DFT results

At the PBEsol on HSE06 geometries level, a complex of Ta replacing Zr and Sc replacing Zr in monoclinic ZrO₂ (charge +1, spin 1/2, about C1 symmetry, nucleus: Zr with 7 O at 2.06 to 2.23 Å, 2.2 Å from the atom with the most spin) (remark: the isotropic part is numerically unsure by about 3 MHz; the isotropic part lacks core polarization) shows a ⁹¹Zr isotropic hyperfine coupling constant of 6.85 MHz.
At the r²SCAN on HSE06 geometries level, Ga on Hf's site next to W on Hf's site in HfZrO4 in Pc (polar orthorhombic phase, Hf and Zr in alternate (001) planes, charge -1, spin 1, about C1 symmetry, nucleus: Zr with 7 O at 2.08 to 2.29 Å, 3.38 Å from the atom with the most spin) (remark: hardly checked against measurements for such a metal; the isotropic part is numerically unsure by about 3 MHz; the isotropic part lacks core polarization; in a test radical the isotropic part was over 25% off the all-electron value) shows a ⁹¹Zr isotropic hyperfine coupling constant of -5.45 MHz.
According to r²SCAN on HSE06 geometries, N replacing O in ZrSiO₄ in #141 (charge +3, spin 1, about C1 symmetry, nucleus: Zr with 8 O at 2.02 to 2.71 Å, 3.68 Å from the atom with the most spin) (remark: this charge is never the stable one; a lower, rearranged state exists; the isotropic part is numerically unsure by about 3 MHz; the isotropic part lacks core polarization; in a test radical the isotropic part was over 25% off the all-electron value) has a ⁹¹Zr isotropic hyperfine coupling constant of -1.07 MHz.
According to r²SCAN on HSE06 geometries, a complex of Zr replacing Al and Zn replacing Al in alpha-Al₂O₃ in #167 (charge -1, spin 1/2, about C1 symmetry, nucleus: Zr with 6 O at 1.96 to 2.23 Å, part of the defect and with the most spin) (remark: hardly checked against measurements for such a metal; much of the isotropic part may be the PAW potential's error; the isotropic part is numerically unsure by about 3 MHz; the orbital term is left out, and may be large; the isotropic part lacks core polarization; in a test radical the isotropic part was over 25% off the all-electron value) has a ⁹¹Zr isotropic hyperfine coupling constant of 146 MHz.